Simulation summary

Compound & System & Theory & Remark & Activation barrier (from the adsorbed state) [eV] & Transition-state energy (relative to the separated reactants) [eV] & Reverse barrier (from an intermediate) [eV] & Overall barrier (largest rise from any state to a later one, desorption included) [eV] \\
\hline
HfF4(100) & ligand transfer F* + Al(C2H5)3 → C2H5* + AlF(C2H5)2, which hands C2H5 to a top Hf atom (originally bonded to 6 F), 1.52 nm² cell & rev-vdW-DF2//r2SCAN+rVV10 & r2SCAN+rVV10 missed its lab check on barriers; a higher saddle may lie on the way & 0.21 & -1.12 & 0.45 & 1.72 \\